[DFT (PBEsol)] Pr2SnGe2 (P4/mbm) (remark: doubtful: the run may have ended in a false, metastable or unconverged electronic or spin state): density of states within about 0.4 eV of the Fermi level = 2.843 states/eV per atom, spin polarisation near the Fermi level = 81.47 %, largest spin moment on one atom = 1.996 μB
[PBE+D3(BJ)] trigonal tellurium (remark: doubtful: the k-mesh, or the interpolation on it, may be too coarse): lattice constant a = 4.373 Å, lattice constant c = 5.937 Å [lab value: a = 4.46, c = 5.93 Å (A8)]
[DFT (PBEsol)] ordered Ge0.5SiSn0.5C(010) slab (Cm), d_slab = 3.4 Å: electron affinity = 3.7 eV
[MACE-MPA-0 (machine-learned potential)] PtBi2 (I4/mmm): lowest optical phonon at the zone centre (negative if imaginary) = 32.70 cm⁻¹
[HSE06@PBE] ordered Mg0.5Zn0.5O (P3m1): theoretical widest gap near the Fermi level = 3.439 eV, theoretical gap between filled and empty levels = 3.439 eV [lab value: Mg0.5Zn0.5O (alloy): band gap 4.5 eV (film, metastable solid solution)]
[DFT (PBEsol)] Si2SnGe (Pmm2), neutral Ge-on-Sn antisite (site 2 of 2), 24-atom cell, from the pure elements: defect formation energy = -0.2 eV
[DFT (PBEsol)] Cs2ClBr (P4/mmm), Se substituting for Cl, 1 in 8: lattice constant a = 5.895 Å, lattice constant c = 4.202 Å, mean distance from the doped site to its 8 nearest neighbours = 3.680 Å, change in volume per atom = 0.933 %
[DFT (PBE)] PdTiSi2 (Pmn21): energy of formation = -0.5 eV per atom